First-principles data

According to r²SCAN+rVV10, Hf5Al3N(10-10) (P63/mcm) on top of CdP2(100) (Pna21) (remark: this method failed a lab check: work of separation) has a separation work of 1.53 J m-2.

At the r²SCAN+rVV10 level, NiAl(110) (Pm-3m) on top of BiOF(001) (P4/nmm) (remark: this method failed a lab check: work of separation) shows a separation work of 0.71 J m-2.